{"formula": "perovskite-type Rh₃ScB", "case": "neutral Rh antisite on the Sc site (Rh_{Sc}), 40-atom supercell, elemental reference states", "xc": "PET-OMAD-S (machine-learned potential)", "ΔEf [eV]": 5.20}
{"formula": "ordered Al₀.₂₅In₀.₇₅Sb₀.₂₅As₀.₇₅", "sg": "R3m, #160", "case": "neutral Al antisite on the In site (Al_{In}), 32-atom supercell, elemental reference states", "xc": "PET-MAD-S 1.6 (machine-learned potential)", "ΔEf [eV]": -0.29}
{"formula": "ordered Cd₀.₇₅Zn₀.₂₅S", "sg": "P3m1, #156", "case": "neutral vacancy on the Cd sublattice (V_{Cd}) (site 3 of 3), 32-atom supercell, -2.4% in-plane biaxial strain, (0001)-oriented in the ordered crystal's frame, pure-element reservoirs", "xc": "RPBE", "remark": "doubtful: it includes the strain energy of another functional's geometry", "ΔEf [eV]": 2.40}
{"formula": "ordered GaP₀.₅As₀.₅", "sg": "P3m1, #156", "case": "neutral vacancy on the As sublattice (V_{As}), 36-atom supercell, elemental reference states", "xc": "MACE-MPA-0 (machine-learned potential)", "ΔEf [eV]": 2.64}
{"formula": "NiPd₂IrGe₂", "sg": "P2₁/m, #11", "case": "neutral Ir antisite on the Pd site (Ir_{Pd}) (7-fold site), 24-atom supercell, elemental reference states", "xc": "vdW-DF-cx", "remark": "doubtful: it includes the strain energy of another functional's geometry", "ΔEf [eV]": 1.18}
{"formula": "In3GaSe2S2", "sg": "P3m1", "case": "neutral In interstitial, 32-atom cell, from the pure elements", "xc": "LDA", "remark": "doubtful: it includes the strain energy of another functional's geometry", "ΔEf [eV]": 1.06}
{"formula": "ordered Cd₀.₂Hg₀.₄Zn₀.₄Te", "sg": "Cm, #8", "case": "neutral vacancy on the Te sublattice (V_{Te}) (next to 2 Hg and 2 Zn), 30-atom supercell, elemental reference states", "xc": "PBEsol", "remark": "doubtful: it includes the strain energy of another functional's geometry", "ΔEf [eV]": 1.61}
{"formula": "MgS", "sg": "P3m1, #156", "case": "neutral vacancy on the Mg sublattice (V_{Mg}) (site 6 of 8), 64-atom supercell, Mg-rich conditions", "xc": "SevenNet-0 (machine-learned potential)", "ΔEf [eV]": 5.22}
{"formula": "ordered Ge₀.₈₇₅Si₀.₁₂₅", "sg": "Pmn2₁, #31", "case": "neutral vacancy on the Ge sublattice (V_{Ge}) (site 2 of 7), 32-atom supercell, Ge-rich conditions", "xc": "r²SCAN", "remark": "doubtful: it includes the strain energy of another functional's geometry", "ΔEf [eV]": 3.11}
{"formula": "ordered Ta₀.₂₅Nb₀.₇₅N", "sg": "C2, #5", "case": "neutral Nb antisite on the Ta site (Nb_{Ta}), 32-atom supercell, elemental reference states", "xc": "MACE-MPA-0 (machine-learned potential)", "ΔEf [eV]": 0.01}
{"formula": "B6PN5", "sg": "P31m", "case": "neutral B vacancy (next to 3 N), 36-atom cell, from the pure elements", "xc": "PBEsol", "ΔEf [eV]": 3.82}
{"formula": "Y₂Te₂S", "case": "neutral S antisite on the Te site (S_{Te}) in a sheet, 35-atom supercell, elemental reference states", "xc": "PBE", "ΔEf [eV]": -1.25}